Simulation summary

DFT (PBEsol) run on YWN3 (space group P21/m, No. 11) finished: bulk modulus B = 95 GPa
DFT (PBEsol) run on Ru3Zr2Si (space group P-3m1) finished: bulk modulus B = 222 GPa
DFT (PBEsol) run on Mg2Cd2Hg2Te5S (space group C2) finished: bulk modulus B = 42 GPa
DFT (PBEsol) run on BaSr2Te3 (space group P-3m1, No. 164) finished: bulk modulus B = 34 GPa
HISS run on ordered Ca2Ta0.5Nb0.5N3 (space group C2, No. 5) finished: bulk modulus B = 132 GPa
DFT-LDA run on TiTaCu2 (space group Fm-3m) finished: bulk modulus B = 189 GPa
DFT-LDA run on ordered Sc0.25Ga0.25Al0.5N (space group P3m1, No. 156) finished: bulk modulus B = 189 GPa
DFT (PBEsol) run on LaYPtPd (space group Amm2, No. 38) finished: bulk modulus B = 92 GPa
PET-OMAD-S (machine-learned potential) run on half-Heusler ZrPdGe (space group F-43m, No. 216) finished: bulk modulus B = 129 GPa
DFT (PBEsol) run on ordered Cd0.25Hg0.75Se0.75Te0.25 (space group Cm, No. 8) finished: bulk modulus B = 47 GPa
SevenNet-0+D3(BJ) (machine-learned potential) run on RbPdO6Br (space group P312, No. 149) finished: bulk modulus B = 50 GPa
r2SCAN meta-GGA run on Co3Ag2Sn (space group C2/m, No. 12) finished: bulk modulus B = 116 GPa
DFT (PBEsol) run on TiSn3C4 (space group R3m, No. 160) finished: bulk modulus B = 144 GPa
DFT (PBEsol) run on Ca2WO5 (space group C2/c, No. 15) finished: bulk modulus B = 96 GPa
MACE-MPA-0 (machine-learned potential) run on ZnSc2InN (space group P4/mmm, No. 123) finished: bulk modulus B = 90 GPa
DFT (PBEsol) run on BaNiSnSb (space group Cmcm, No. 63) finished: bulk modulus B = 61 GPa